DFT-PBE gives a (001)-oriented surface of IrCo2 intermetallic [C2/c] (6.3 Å film) a density of states within about 0.2 eV of the Fermi level of 1.388 states/eV per atom, a spin polarisation near the Fermi level of 4.84 % and a largest spin moment on one atom of 1.770 μB.
DFT-PBEsol predicts that a (111)-oriented surface of praseodymium [Fm-3m] (5.2 Å film) has a surface energy of 1.07 J/m².
rSCAN predicts that the (311) surface of diamond cubic Si [Fd-3m] (9.8 Å film, hydrogen-capped) (remark: doubtful: it includes the strain energy of another functional's geometry) has a surface energy relative to the bulk and H2 molecules of 0.340 J/m².
DFT-PBEsol predicts that a Mn atom occupying a Ni lattice site (Mn_Ni) in B33 ZrNi [Cmcm] (8.33% Mn) has a density of states within about 0.4 eV of the Fermi level of 0.826 states/eV per atom.